First-principles data

TM predicts that MgCd [P4/mmm] (remark: doubtful) has a mean Fermi velocity of 12.01 10⁵ m/s.
PBEsol predicts that LiNbIrIn [F-43m] has an electron effective mass of 0.32 m_e.
PBEsol predicts that Na2N3I [P4/mbm] (remark: doubtful) has a hole mass (harmonic mean over directions) of 0.758 m_e.
PET-OMat-S (machine-learned potential) predicts that MoRu2Ni2 [I4mm] (under +3% shear between [001] and [110]) (remark: without LO-TO splitting) has a highest zone-center phonon of 244 cm-1.